DFT results

a cubic ScSb(100) contact on monoclinic Bi2Se3O10(110), fit 2 was studied in r²SCAN+rVV10 with HSE06 band edges (remark: this method failed a lab check: a barrier's change between two metals on one substrate), where its Schottky barrier height for electrons equals 0.683 eV and its Schottky barrier height for holes equals 4.01 eV.